First-principles data

Crystal, Space group, Case, Method, Remark, Result
monoclinic AuS, "P2₁/c, #14", -, r²SCAN, doubtful: two programs disagree under PBEsol, average nearest-neighbor distance ⟨dNN⟩ 2.331 angstrom
YAl5As5Se, P1, -, r²SCAN+SOC, -, density of states within about 0.4 eV of the Fermi energy 0.153 states/eV per atom
tetragonal CaC₂, "I4/mmm, #139", "(001)-plane biaxial strain: +4.5%, cell clamped out of plane", optB88-vdW, -, conduction-band effective mass 0.48 m_e
tetragonal IrRh₆In, "P4/mmm, #123", +3% axial strain in the [001] direction, r²SCAN+SOC, -, density of states within about 0.2 eV of the Fermi energy 0.883 states/eV per atom; strain-induced change in total energy 9.827 meV/atom; tension-positive uniaxial stress 7.163 GPa
hexagonal AlB₂, "P6/mmm, #191", +2% axial strain in the [112̄0] direction, optB86b-vdW, -, density of states within about 0.2 eV of the Fermi energy 0.125 states/eV per atom; strain-induced change in total energy 5.514 meV/atom; tension-positive uniaxial stress 10.35 GPa
tetragonal Ni₃Mo₂Al, "P4/mmm, #123", -, r²SCAN, -, density of states within about 0.2 eV of the Fermi energy 0.806 states/eV per atom; G_VRH 105.7 GPa; Hill Young's modulus EH 274.6 GPa; single-crystal elastic constant C11 391.7 GPa; single-crystal elastic constant C12 121.3 GPa; single-crystal elastic constant C13 183.1 GPa
triclinic MoWCoNi₂Si₄, "P1, #1", -, GGA-PBEsol, -, V/N 13.8 Å3/atom
PdNi6Ag3Sn2, P-3m1, -, SevenNet-0 (machine-learned potential), -, K0 136 GPa